DFT results

rhombohedral NbHfCN (space group #160) was studied in PET-MAD-S 1.6 (machine-learned potential), where its formation energy per atom equals -1.29 eV per atom.
Within DFT (r2SCAN), Co5Al2Cu (space group P3m1) (remark: doubtful: it includes the strain energy of another functional's geometry) is found to have a formation energy per atom of -0.05 eV per atom.
trigonal WSSe (space group #164) was studied in PBE+D3(BJ), where its formation energy per atom equals -0.75 eV per atom.
Within BLYP, hexagonal boron phosphide (space group #187) (remark: doubtful: it includes the strain energy of another functional's geometry) is found to have a formation energy per atom of 1.08 eV per atom. Experimentally, BP (cubic, F-43m) has a formation enthalpy of -27.6 kcal/mol, or -0.598 eV/atom (298 K).
TaZrCN (space group R3m) was studied in DFT (PBEsol), where its formation energy per atom equals -1.24 eV per atom.
monoclinic ordered Sn₀.₂₅Si₀.₇₅C (space group #6) was studied in DFT (PBEsol), where its formation energy per atom equals 0.70 eV per atom.
tetragonal SnZnO₂ (space group #129) was studied in DFT (LDA), where its formation energy per atom equals -1.40 eV per atom.
LiTlSnSb2 (space group P-4m2) was studied in DFT (PBE), where its formation energy per atom equals -0.08 eV per atom.
TaWCo3Cu (space group R3m) was studied in DFT (LDA), where its formation energy per atom equals -0.06 eV per atom.
Within DFT (PBE), orthorhombic SZO (space group #74) is found to have a formation energy per atom of -3.32 eV per atom. In the lab, SrZrO3 (Pnma) shows a formation enthalpy of -422.6 kcal/mol (298 K).
Within DFT (PBE), tetragonal TaBiPb₂O₆ (space group #123) is found to have a formation energy per atom of -1.51 eV per atom.
Within DFT (PBEsol), GaInY2N4 (space group P4/mmm) is found to have a formation energy per atom of -0.81 eV per atom.
Within DFT (LDA), a nanosheet of AsP is found to have a formation energy per atom of 0.16 eV per atom.
Rh2Au2CTe (space group P4mm) was studied in vdW-DF-cx (remark: doubtful: it includes the strain energy of another functional's geometry), where its formation energy per atom equals 0.72 eV per atom.
Within PBEsol+D3(BJ), trigonal ordered In₀.₁₂₅Ga₀.₈₇₅Te (space group #156) (remark: doubtful: it includes the strain energy of another functional's geometry) is found to have a formation energy per atom of -0.23 eV per atom.
hexagonal InAu₂ (space group #194) was studied in PW91 (remark: doubtful: it includes the strain energy of another functional's geometry), where its formation energy per atom equals -0.11 eV per atom.
Within MACE-MPA-0 (machine-learned potential), trigonal Zn₅PbSe₆ (space group #156) is found to have a formation energy per atom of -0.65 eV per atom.
monoclinic VTiHf₂O₈ (space group #10) was studied in LAK (remark: doubtful: it includes the strain energy of another functional's geometry), where its formation energy per atom equals -3.46 eV per atom.
monoclinic Sn₂HfSiO₈ (space group #12) was studied in MACE-MPA-0 (machine-learned potential), where its formation energy per atom equals -2.45 eV per atom.
rhombohedral Pt₂KS₃ (space group #166) was studied in DFT (r2SCAN), where its formation energy per atom equals -0.82 eV per atom.
A nanosheet of In₂Sb₂STe₅ was studied in DFT (PBE), where its formation energy per atom equals -0.20 eV per atom.
trigonal Bi₃Al₂In (space group #156) was studied in PET-OMat-S (machine-learned potential) (remark: doubtful: it includes the strain energy of another functional's geometry), where its formation energy per atom equals 0.21 eV per atom.
Within vdW-DF-cx, orthorhombic Ti₂NbHfO₈ (space group #47) (remark: doubtful: it includes the strain energy of another functional's geometry) is found to have a formation energy per atom of -3.23 eV per atom.
Within DFT (PBE), tetragonal MoCaSrO₄ (space group #107) is found to have a formation energy per atom of -2.49 eV per atom.
Within DFT (PBEsol), orthorhombic ordered W₀.₅Mo₀.₅O₃ (space group #63) (Cmcm atomic arrangement with 67% mixed pairs) is found to have a formation energy per atom of -2.08 eV per atom.
rhombohedral ZrAl₂PbO₆ (space group #155) was studied in DFT (LDA) (remark: doubtful: it includes the strain energy of another functional's geometry), where its formation energy per atom equals -3.11 eV per atom.
A nanosheet of chromium trichloride was studied in DFT (PBEsol), where its formation energy per atom equals -1.18 eV per atom.
TaSi (space group Cmmm) was studied in DFT (r2SCAN) (remark: doubtful: it includes the strain energy of another functional's geometry), where its formation energy per atom equals -0.21 eV per atom.
monoclinic ZnCd₅SSe₅ (space group #6) was studied in DFT (PBEsol) (remark: doubtful: it includes the strain energy of another functional's geometry), where its formation energy per atom equals -0.56 eV per atom.
hexagonal SbTe (space group #194) (initial structure: wurtzite) was studied in DFT (PBEsol), where its formation energy per atom equals 0.23 eV per atom.
Within vdW-DF, orthorhombic Al₂GaP₂N (space group #44) is found to have a formation energy per atom of -0.65 eV per atom.
HfGeO4 (space group Cmmm) was studied in DFT (LDA) (remark: doubtful: it includes the strain energy of another functional's geometry), where its formation energy per atom equals -2.92 eV per atom.